First-principles data

crystal & space group & system & method & remark & result & experiment \\
\hline
Fe2RhAu & I4/mmm & (100) facet, 7.6 Å thin film & MS-B86bl & - & WF 4.60 eV & - \\
Cd4Zn3Te7 & R3m & Ag substituting for Cd (site 1 of 4), 1 in 12 & r2SCAN+D4 & doubtful: it includes the strain energy of another functional's geometry & substitutional energy 1.41 eV & - \\
HCuOF & P21/c & - & r2SCAN+D4 & - & largest local magnetic moment (spin contribution) 0.719 μB & - \\
RuRh2Pt & I4/mmm & (100) facet, 3.8 Å thin film & HSE06 & - & electronic DOS in a window of about ±0.2 eV centered on the Fermi energy 1.207 states/eV per atom & - \\
AlB2-type YB2 & P6/mmm & (10-11) facet, 11.4 Å thin film & SG4 & - & calculated energy band gap 0.00 eV & bulk YB2 (P6/mmm): band gap 0 eV (metallic, no gap) \\
Ca2MnO4 & - & (010)-oriented film, thickness: approx. 14 Å, indexing: ordered cell & r2SCAN & - & largest local magnetic moment (spin contribution) 2.695 μB & - \\
GaN & P42/mnm & Va_Ga^0 defect, in the gallium-rich limit, using a cell of 32 atoms & SOGGA11 & doubtful: it includes the strain energy of another functional's geometry & energy of formation 7.62 eV & - \\
Ti2AlN MAX phase & - & Ga_Al defect, sublattice concentration 1/8 & r2SCAN & - & electronic DOS in a window of about ±0.4 eV centered on the Fermi energy 0.425 states/eV per atom & - \\
ZrTi6Sn2Si2 & R3m & - & HSE06 & - & electronic DOS in a window of about ±0.4 eV centered on the Fermi energy 0.637 states/eV per atom & - \\
beta-TeO3 & - & Al_Te defect, sublattice concentration 1/8 & r2SCAN+D3(BJ) & - & total magnetic moment per cell 3 μB; largest local magnetic moment (spin contribution) 0.417 μB & - \\
Pt12Co2Ni & I4/m & - & PBEsol & - & electronic DOS in a window of about ±0.4 eV centered on the Fermi energy 1.384 states/eV per atom; spin polarisation near the Fermi level -24.86 %; largest local magnetic moment (spin contribution) 1.961 μB; formation energy referenced to the I4/m phases of Pt4Ni and Pt4Co 0.296 meV atom⁻¹ & - \\
GaAs & - & Na_Ga defect, sublattice concentration 1/16 & HSE06 & - & calculated max. energy gap near EF 1.000 eV; calculated energy of the lowest unoccupied state relative to the highest occupied state 0.000 eV & undoped GaAs (cubic, F-43m): band gap 1.42 eV (direct) \\
HfPtS4 & P-3m1 & Va_S^0 defect (next to 3 Hf), 24-atom supercell & TASK & - & total magnetic moment per cell 2 μB; largest local magnetic moment (spin contribution) 0.347 μB & - \\
TiIn & Pmma & (110) surface, 10.2 Å film & r2SCAN & - & surface energy γ 1.36 J m-2 & - \\
KHBr2 & I4/mcm & (100) facet, 14.5 Å thin film & HSE06 & - & surface energy γ 0.06 J m-2 & - \\
IrIn2BiO8 & Cmmm & (010) facet, 6.9 Å thin film & HSE06 & not the ground state & calculated energy band gap 1.61 eV & - \\
LaRh6Se8 & R-3 & - & r2SCAN & - & lattice parameter along the a axis 9.405 Å; lattice constant c 11.76 Å & - \\
LaAu2Ge2 & I4/mmm & - & mBEEF & - & electronic DOS in a window of about ±0.4 eV centered on the Fermi energy 0.289 states/eV per atom & - \\
Ca2Pt2GaSn3 & Cm & (010) facet, 10.9 Å thin film & PBEsol & - & electronic DOS in a window of about ±0.2 eV centered on the Fermi energy 0.369 states/eV per atom & - \\
Y4Ag3Zn & P4/mmm & (110) surface, 12.6 Å film & r2SCAN+D3(BJ) & - & electronic DOS in a window of about ±0.2 eV centered on the Fermi energy 0.815 states/eV per atom & - \\
TiTcPtAl & F-43m & Ti_Pt^0 defect, 32-atom supercell & HISS & - & calculated max. energy gap near EF 0.622 eV; calculated energy of the lowest unoccupied state relative to the highest occupied state 0.622 eV & - \\
Ag4Al3 & Immm & (100) facet, 6.1 Å thin film & r2SCAN & - & surface energy γ 1.05 J m-2 & - \\
NbTe2 & P-6m2 & sheet, 1 layer & r2SCAN+D3(BJ) & - & WF 5.15 eV & - \\
MgYRh4Sb2 & R-3m & (11-20) surface, 4.4 Å film & PBEsol & - & calculated energy band gap 0.00 eV & - \\